Simulation summary

Formula & Symmetry & System & Functional & Remark & Net p spin on the atom (in its PAW sphere) [electrons] \\
\hline
α-quartz GeO2 & P3121 & Al on Ge's site, charge 0, spin 1/2, about C1 symmetry, nucleus: O with 1 Al at 1.72 Å and 1 Ge at 1.72 Å, 2.68 Å from the atom with the most spin & hybrid DFT (HSE06) & HSE06, which gave the structure, may spread the hole too far & 0.108 \\
quartz (silicon(IV) oxide) & P3$_{2}$21 & Ir atom occupying a Si lattice site, charge -2, spin 1/2, about C1 symmetry, nucleus: O with 1 Si at 1.58 Å and 1 Ir at 1.98 Å, 1.98 Å from the atom with the most spin & hybrid DFT (HSE06) & - & 0.060 \\
θ-aluminium oxide & C2/m & pair made of a vacancy on the Al sublattice and a N atom occupying an O lattice site, charge -2, spin 1, on the Al site with 4 O at a mean 1.77 Å and the O site with 3 Al at a mean 1.83 Å, about Cs symmetry, nucleus: O with 4 Al at 1.80 to 2.03 Å, 2.68 Å from the atom with the most spin, mean of 2 alike & hybrid DFT (HSE06) & - & 0.018 \\
monoclinic zirconium oxide & P2$_{1}$/c & pair made of a Ge atom occupying a Zr lattice site and a C atom occupying an O lattice site, charge +1, spin 1/2, on the O site with 4 Zr at a mean 2.21 Å, about C1 symmetry, nucleus: O with 1 C at 1.41 Å and 3 Zr at 2.15 to 2.43 Å, 1.41 Å from the atom with the most spin & hybrid DFT (HSE06) & this charge is never the stable one & 0.091 \\
alpha-gallium mononitride & - & pair made of a Sc atom occupying a Ga lattice site and a Fe atom occupying a Ga lattice site, charge +1, spin 2, about C1 symmetry, nucleus: N with 1 Fe at 1.94 Å and 3 Ga at 1.96 to 1.97 Å, 1.94 Å from the atom with the most spin, mean of 2 alike & hybrid DFT (HSE06) & - & 0.098 \\
HfO2 & Pca21 & Si on Hf's site next to Y on Hf's site, charge 0, spin 1/2, about C1 symmetry, nucleus: O with 2 Hf at 1.99 to 2.05 Å and 1 O at 2.19 Å, with the most spin & hybrid DFT (HSE06) & a lower, rearranged state exists; the electron may be partly the host's own & 0.515 \\
HfZrO4 & Pc & F on O's site next to Si on Hf's site, polar orthorhombic phase, Hf and Zr in alternate (001) planes, charge 0, spin 1/2, on the O site with 2 Hf and 1 Zr at a mean 2.11 Å, about C1 symmetry, nucleus: O with 1 Si at 1.68 Å, 1 Hf at 2.17 Å and 1 Zr at 2.37 Å, 1.68 Å from the atom with the most spin & hybrid DFT (HSE06) & this charge is never the stable one & 0.049 \\
monoclinic gallia & - & pair made of a Ti atom occupying a Ga lattice site and a Li atom occupying a Ga lattice site, charge +1, spin 1, on the Ga site with 4 O at a mean 1.84 Å and the Ga site with 6 O at a mean 2.00 Å, about C1 symmetry, nucleus: O with 3 Ga at 1.85 to 2.01 Å, 2.48 Å from the atom with the most spin & hybrid DFT (HSE06) & - & 0.124 \\
sinoite (disilicon dinitride oxide) & - & pair made of a B atom occupying a Si lattice site and an Al atom occupying a Si lattice site, charge -1, spin 1/2, about C1 symmetry, nucleus: N with 3 Si at 1.72 to 1.74 Å, 2.85 Å from the atom with the most spin & hybrid DFT (HSE06) & - & 0.019 \\
C-type yttrium(III) oxide & - & Si atom occupying an Y lattice site, charge +2, spin 1/2, on the Y site with 6 O at a mean 2.28 Å, about C1 symmetry, nucleus: O with 4 Y at 2.21 to 2.37 Å, 2.67 Å from the atom with the most spin & hybrid DFT (HSE06) & - & 0.077 \\
wurtzite zinc monoxide & P6$_{3}$mc & pair made of a Na atom occupying a Zn lattice site and a Li atom occupying a Zn lattice site, charge -1, spin 1/2, about C1 symmetry, nucleus: O with 2 Zn at 1.99 to 2.01 Å, 1 Li at 2.04 Å and 1 Na at 2.28 Å, with the most spin & hybrid DFT (HSE06) & - & 0.673 \\
wurtzite AlN & P63mc & Y on Al's site next to Zn on Al's site, charge 0, spin 1/2, about Cs symmetry, nucleus: N with 4 Al at 1.85 to 1.91 Å, 2.85 Å from the atom with the most spin, mean of 2 alike & hybrid DFT (HSE06) & - & 0.018 \\
BN & F-43m & C on B's site next to Mg on B's site, charge +1, spin 1/2, about Cs symmetry, nucleus: N with 4 B at 1.55 to 1.57 Å, 2.33 Å from the atom with the most spin & hybrid DFT (HSE06) & - & 0.057 \\
zircon-type ZrSiO$_{4}$ & - & pair made of H in an interstitial position and a vacancy on the O sublattice, charge 0, spin 1/2, about Cs symmetry, nucleus: O with 1 Si at 1.63 Å and 2 Zr at 2.09 to 2.27 Å, 5.83 Å from the atom with the most spin & hybrid DFT (HSE06) & this charge is never the stable one & 0.001 \\
rock salt magnesium monoxide & - & pair made of a Li atom occupying a Mg lattice site and a Li atom occupying a Mg lattice site, charge -1, spin 1/2, about C2v symmetry, nucleus: O with 4 Mg at 2.04 to 2.06 Å and 2 Li at 2.10 to 2.11 Å, 3.12 Å from the atom with the most spin & hybrid DFT (HSE06) & HSE06, which gave the structure, may spread the hole too far & 0.058 \\